Pd2PtGe4(11-20) surface (R-3m, #166), slab thickness = 9.8 Å | hybrid DFT (HSE06) | electronic density of states near the Fermi level (within about 0.2 eV): 0.287 states/eV per atom